Calculated properties

At the HSE06 on r2SCAN geometries level, a Ga atom (neighbours O at 1.81, 1.84, 1.86 and 1.91 Å; nearest metal Zn at 3.10 Å; 2.97 Å from the defect) at interstitial H (charge 0; as H on metal; nearest metals Zn at 1.6 Å, In at 2.0 Å, Zn at 2.5 Å, Zn at 2.7 Å and Ga at 3.0 Å) in InGaZnO₄ with an amorphous structure (remark: a learned potential made the glass; the structure isn't a minimum in HSE06; this form is never the stable one in HSE06) shows a net s spin on the atom (in its PAW sphere) of -0.001 electrons, a net p spin on the atom (in its PAW sphere) of -0.002 electrons and a net d spin on the atom (in its PAW sphere) of 0.000 electrons. According to HSE06 on r2SCAN geometries, a Zn atom (neighbours O at 1.97, 2.00, 2.04 and 2.05 Å; H at 2.11 Å; nearest metal Zn at 2.85 Å; 2.11 Å from the defect) at interstitial H (charge 0; as H on metal; nearest metals Zn at 1.6 Å, Zn at 2.1 Å, Zn at 2.8 Å, Zn at 3.2 Å and In at 3.3 Å) in In-Ga-Zn oxide (amorphous, 1:1:2 metal atomic ratio) (remark: a learned potential made the glass; the structure isn't a minimum in HSE06; this form is never the stable one in HSE06) has a net s spin on the atom (in its PAW sphere) of -0.006 electrons, a net p spin on the atom (in its PAW sphere) of -0.006 electrons and a net d spin on the atom (in its PAW sphere) of 0.018 electrons. At the HSE06 on r2SCAN geometries level, an H atom (neighbours Zn at 1.76 Å (which has 3 O), Zn at 1.80 Å (4 O); nearest O at 2.22 and 2.30 Å) with the most spin in its sphere at interstitial H (charge 0; as H on metal; nearest metals Zn at 1.8 Å, Zn at 1.8 Å, Ga at 2.4 Å, Ga at 2.7 Å and Zn at 3.0 Å) in In-Ga-Zn oxide (amorphous, 1:3:6 metal atomic ratio) (remark: a learned potential made the glass; the structure isn't a minimum in HSE06; this form is never the stable one in HSE06) shows a net s spin on the atom (in its PAW sphere) of 0.248 electrons. At the r2SCAN level, a Ga atom (neighbours O at 1.80, 1.84, 1.85 and 1.88 Å; nearest metal Ga at 3.09 Å; 4.49 Å from the defect) at an O vacancy holding one H (charge 0; as H on metal; the missing O was bonded to 3 Ga; nearest metals Ga at 1.7 Å, Ga at 1.9 Å, Ga at 2.1 Å, Ga at 3.4 Å and Ga at 3.5 Å) in amorphous ternary oxide containing gallium and zinc in a mole ratio of 5 to 1 (remark: a learned potential made the glass; it may ionize in a larger cell; this form is never the stable one in HSE06) shows a net s spin on the atom (in its PAW sphere) of 0.011 electrons, a net p spin on the atom (in its PAW sphere) of 0.007 electrons and a net d spin on the atom (in its PAW sphere) of 0.001 electrons.